Calculated properties

crystal & theory & remark & lg(k_des/s⁻¹) at T = 200 °C & lg(k_des/s⁻¹) at T = 300 °C & lg(k_des/s⁻¹) at T = 400 °C \\
\hline
AlH3/Mo(110) & detailed balance with unit sticking on RPBE//rev-vdW-DF2 & the same calculation in rev-vdW-DF2 missed its lab check on binding energies; some starts fell apart, so it may be short-lived & -12.0 & -7.2 & -3.7 \\